First-principles data

formula	space group	case	functional	dNN(Pd), bulk, q = 0 [Å]	Löwdin partial charge of Pd in the bulk for the 0 charge state [e]	relaxation volume in the bulk, charge state 0 [Å^3]
Ge	Fd-3m	interstitial Pd at the 30° Shockley partial, Burgers vector 1/6⟨112⟩, line along ⟨110⟩, glide plane (111), core structure: glide set, with its core atoms paired along the line, one defect per 16.1 Å of line	DFT (r2SCAN)	2.47	0.37	15.0